Calculated properties

Task: estimate the DFT (PBEsol) result for a (100)-oriented B3 N1 P2 surface (Imm2) (7.5 Å film).
Answer: ionization energy 5.63 eV

Task: estimate the PBE+D3(BJ) result for an ultrathin sheet of Ga1 In3 S1 Se3 (Cm) (2 layers).
Answer: calculated band-gap energy 1.16 eV

Q: What does PBE+D3(BJ) give for Bi2 S2 Se1 (Pm)?
A: The directional harmonic mean hole mass ⟨1/mh*⟩⁻¹ is 0.288 m_e and the Bi2S3–Bi2Se3 mixing energy (R-3m endmembers as reference) is 10.23 meV atom⁻¹.

Task: estimate the DFT (LDA) result for a (001)-oriented S-phase MgCuAl2 surface (14.2 Å film) (remark: doubtful: it includes the strain energy of another functional's geometry).
Answer: surface formation energy 1.71 J/m^2

Q: What does PET-OMat-S (machine-learned potential) give for a neutral germanium antisite on the tin site (site 1 of 3) in Ge7 Sn3 (Cm) (30-atom cell, Sn-rich)?
A: The formation energy E_f is -0.36 eV.

Task: estimate the hybrid DFT (HSE06) result for an ultrathin sheet of Pt1 S2 (P-3m1) (1 layer).
Answer: ionization energy 7.10 eV

Task: estimate the DFT (PBEsol) result for Fe1 Mn1 (Pm-3m) (remark: doubtful: the average over energy may be far from the value at the Fermi level itself, and can even change the other way).
Answer: near-Fermi-level density of states (DOS, window half-width ≈ 0.4 eV) 1.306 states/eV per atom

Task: estimate the DFT (r2SCAN) result for a (010)-oriented Co1 Mo1 Ti1 surface (Ima2) (5.8 Å film).
Answer: near-Fermi-level density of states (DOS, window half-width ≈ 0.2 eV) 1.362 states/eV per atom